Calculated properties

compound; case; functional; remark; log10 k (k in s⁻¹, reaction from the adsorbed state, 25 °C); log10 k (k in s⁻¹, reaction from the adsorbed state, 250 °C); log10 k (k in s⁻¹, reaction from the adsorbed state, 600 °C)
a-SiO2 (4.1 Si-CH3/nm²); etch step (*O)2Si(CH3)2 + H2O(g) → (*O)2Si(CH3)(OH) + CH4(g) (H2O replacing CH3), site: Si, initial bonds: O 1.64 Å, O 1.65 Å, C 1.84 Å, C 1.85 Å, bond broken: 1.85 Å, cell area: 1.45 nm²; transition-state theory on HSE06-D3(BJ)//r2SCAN+rVV10 with a CCSD(T) cluster correction; "r2SCAN+rVV10 missed its lab check on barriers; may include the release of crowding strain; one patch of a glass that a learned potential made; one site of one small amorphous model"; -30.0; -12.4; -3.1